Computed values

crystal, space group, method, daylight transmittance of a 10 nm film [%]
ZnAuSb2, Cm, r2SCAN, 19
Pt2MgBaSi2, P-3m1, r2SCAN, 45
ZnAg3Ca2, Fmmm, r2SCAN, 34
NiBa2AsN, P4/mmm, r2SCAN, 52
1T-TaS2, P-3m1, r²SCAN+rVV10, 51
NaI2, C2/c, r²SCAN+rVV10, 80
BiMg2Se, R-3m, r2SCAN, 45
BaNiRh2, R-3m, r2SCAN, 25
CsTa4S8, R-3m, r²SCAN+rVV10, 71
InCa2SbAs, P2_1/m, r²SCAN+rVV10, 41
Ba2IrSnN, P4/mmm, r²SCAN+rVV10, 49
RhAgSe4, P2/m, r2SCAN, 29
ScGeSe, P4/nmm, r2SCAN, 38
SnSc4GeC2, P-6m2, r2SCAN, 28
NiCaGe, I4_1md, r2SCAN, 32
Li2PtH2, Immm, r2SCAN, 61
NiSr2SbN, P4/mmm, r2SCAN, 49
Ca2RhIrN2, Pmmm, r2SCAN, 51
GaAgCa2N, P2_1/m, r2SCAN, 41
Mg4RhIrGe2, P-6m2, r2SCAN, 29
Ag2Te2Se3, P-1, r²SCAN+rVV10, 32
SiTeSe, C2/m, r²SCAN+rVV10, 72
Sn2PtRh, P-3m1, r2SCAN, 37
TaSbS4, P2/m, r²SCAN+rVV10, 53
GaSnO2, R-3m, r2SCAN, 63
Pd2SrB2C, I4/mmm, r2SCAN, 36
Sn4Pd4Sr3, C2/m, r2SCAN, 43
IrRhSr2N2, Pmmm, r2SCAN, 52
1T-NbSe2, -, r²SCAN+rVV10, 58
BaAg2As2, I4/mmm, r2SCAN, 34
MnIO2, R-3m, r²SCAN+U, 71
Nb3HfMg2N6, C2/m, r2SCAN, 50